Calculated properties

YSc5AlN7 (R3m), -3% uniaxial strain along [1-100], other dimensions held; hybrid DFT (HSE06); calculated minimum direct band gap: 1.842 eV; strain energy Es: 14.12 meV/atom; uniaxial stress (tension positive): -13.71 GPa
CdCo₃O₄ (R3̄m, No. 166); DFT (r2SCAN) (remark: not the ground state); volume: 10 Å3/atom
AlIn₂NSb₂ (P3m1, No. 156); DFT (r2SCAN); softest optical mode frequency at q = 0 (negative if unstable): 30.28 cm^-1
GeLi₂MgS₃Se (P1, No. 1); DFT (PBEsol); volume: 21 Å3/atom
CdCu₄O₆Sr (Pmm2, No. 25), +2.4% biaxial strain parallel to (001); r²SCAN+D3(BJ); volume: 13 Å3/atom
MoSi₄Ti (F222, No. 22); DFT (PBEsol); λ: 0.263; electronic mean free path ℓ at 300 K: 9.375 nm
calcium magnesium nitride (P3̄m1, No. 164); DFT (PBEsol); volume: 13 Å3/atom
CaMg₃ (I4/mmm, No. 139), lattice parameters set to Mg₃Y values; hybrid DFT (HSE06); calculated electronic band gap: 0.0 eV
Sc3Rh2 (P-3m1); PET-OMat-S (machine-learned potential); second-order elastic constant C44: 38.63 GPa; VRH Poisson's ratio: 0.378; polycrystalline P-wave velocity: 4.922 km s⁻¹; isotropic aggregate VS: 2.178 km s⁻¹; elastic Debye temperature θD: 270.4 K
AlRbSi (P6̄m2, No. 187); GAM; bulk elastic modulus: 33 GPa
Au₂LaZn₃ (P6/mmm, No. 191); DFT (PBEsol); softest optical mode frequency at q = 0 (negative if unstable): 49.38 cm^-1; phonon contribution to the basal-plane electrical resistivity at 300 K: 37.45 μΩ-cm; phonon-limited resistivity along the c axis at 300 K: 21.56 μΩ-cm; λ: 0.803; electronic mean free path ℓ at 300 K: 4.950 nm
La2YCd (P4/mmm); hybrid DFT (HSE06); softest optical mode frequency at q = 0 (negative if unstable): -45.08 cm^-1
C₂NbV (P6̄m2, No. 187), lattice parameters set to TaNbC₂ values; MACE-MPA-0 (machine-learned potential) (remark: without LO-TO splitting); highest Γ-point phonon frequency: 528 cm^-1
Pb₅S₄Se (C2/m, No. 12); PBE0-1/3; calculated minimum direct band gap: 1.626 eV
CsIO₆Pb (P312, No. 149), lattice parameters set to CsGeO₆I values; hybrid DFT (HSE06); calculated electronic band gap: 4.4 eV
As₂BeCsK₂Rb (R3m, No. 160); DFT (PBEsol); ΔEf: -0.4 eV per atom
GaInLi₂Se₄ (I4̄, No. 82), at p = 6 GPa; DFT (r2SCAN); a: 5.644 Å; c lattice constant: 11.01 Å; crystal density: 4.870 g/cm3; mean nearest-neighbor separation: 2.396 Å; shortest bond length from In to its first coordination sphere: 2.542 Å; first-shell In bond distance (max.): 2.542 Å
Mo₂S₄Se₂Ti (P3̄m1, No. 164); vdW-DF-cx; calculated electronic band gap: 0.0 eV
Ba₈Cd₃Zn (C2/m, No. 12); DFT (PBEsol); volume: 43 Å3/atom
AlAsHNa (P6₃mc, No. 186); WC; softest optical mode frequency at q = 0 (negative if unstable): 57.93 cm^-1
Zr4N (Pm-3m); WC; calculated electronic band gap: 0.0 eV
MgO₆SiY₂ (R3̄, No. 148); DFT (LDA); volume: 10 Å3/atom
VNiGa2 (P4/mmm); hybrid DFT (HSE06); bulk elastic modulus: 170 GPa
I₆LuSb (C2, No. 5), +2% biaxial strain parallel to (001); RS-DDH; calculated minimum direct band gap: 3.599 eV
AlCoLiV (F4̄3m, No. 216); revPBE0; volume: 12 Å3/atom
Sr4Sb2O (I4mm), +1% uniaxial strain along [001]; DFT (r2SCAN); softest optical mode frequency at q = 0 (negative if unstable): 69.25 cm^-1; relative permittivity εr (electronic contribution, averaged over directions): 7.145; zero-frequency electronic refractive index (directional average): 2.673
CaMgSe₂ (R3̄m, No. 166); DFT (PBEsol); volume: 23 Å3/atom
SrInClBr2 (P21/m); PET-OMAD-S (machine-learned potential); ΔEf: -1.7 eV per atom
Hg3ZnS2Te2 (Pmm2), -1.2% biaxial strain in the (001) plane; hybrid DFT (HSE06); calculated electronic band gap: 0.2 eV
GeMo₄Sc₄Sn₃ (I4mm, No. 107); DFT (r2SCAN); crystal density: 7.010 g/cm3; mean nearest-neighbor separation: 2.791 Å; a: 5.554 Å; c lattice constant: 15.24 Å; average Mo-site bond length (12 nearest neighbors): 2.971 Å
cadmium metatantalate (C2/m, No. 12); DFT (r2SCAN); calculated electronic band gap: 4.4 eV
AgO₂ (Immm, No. 71); DFT (LDA); density of electronic states g(E) within roughly 0.2 eV on either side of the Fermi level: 0.990 states/eV per atom